r2SCAN run on ThSi2-type YSi2, substitutional Sb impurity at the Si site, substituted fraction x = 1/36 (remark: doubtful) finished: substitutional energy = 1.2 eV
r2SCAN+rVV10 run on ZrNbAlC (P-6m2, #187) finished: mean atomic volume = 16 Å^3/atom
BEEF-vdW run on YScRhPt (P4mm, #99), neutral Pt vacancy, 32-atom supercell, referenced to the pure elements (remark: doubtful: it includes the strain energy of another functional's geometry) finished: ΔEf = 2.2 eV
HISS run on Y6CoSn2 (P31m, #157), neutral Sn vacancy, simulation box of 27 atoms finished: density of states N(E) averaged over approximately EF ± 0.4 eV = 0.872 states/eV per atom
r2SCAN run on MgSO4(100) surface (I41/amd, #141), 9.9 Å thick layer finished: electron affinity (EA) = 1.9 eV
LDA run on Hf4CuGaC2 (P-6m2) finished: density of states N(E) averaged over approximately EF ± 0.4 eV = 0.505 states/eV per atom
r2SCAN run on Sr2Zn2In5Ga (Amm2) finished: E_f = -0.4 eV atom⁻¹
r2SCAN+rVV10 run on ZnCdSnGeAs4 (P1, #1) (remark: doubtful: the gap is so narrow that the bands may be inverted) finished: effective mass of electrons = 0.02 m₀